{"compound": "Cu(100) (bare) versus SiOCH, represented by methylated amorphous SiO2 with 2.8 Si–CH3 and 1.4 OH per nm²", "system": "initial uptake of bis(ethylcyclopentadienyl)ruthenium with no inhibitor, precursor pressure of 10 Pa", "method": "transition-state theory on optB88-vdW//r²SCAN+rVV10 (no better than guessing on published processes)", "remark": "r2SCAN+rVV10 missed its lab check on sticking probabilities; first steps on ideal surfaces, not a film's selectivity; one patch of a glass that a learned potential made; the limits are for a further step that takes 1 s or no time; the slab may have a lower form; this approach missed its lab check on selectivity; uptake on Cu(100) may be too high; uptake on SiOCH may be too high", "lower limit of log10 of the uptake-rate ratio Cu(100)/SiOCH at 150 °C": 9.6, "upper limit of log10 of the uptake rate on Cu(100) over that on SiOCH at 150 °C": 13.3}